DFT results

Q: What does HSE06 give for an arsenic interstitial in baddeleyite-type HfO₂ (charge state +3)?
A: The minimum principal value of the onsite force-constant tensor Φ_ii of the arsenic atom is 27.9 eV/Å², the intermediate principal on-site spring constant k_mid of arsenic is 35.1 eV/Å² and the on-site spring constant k_max of arsenic in the direction of greatest stiffness is 47.0 eV/Å².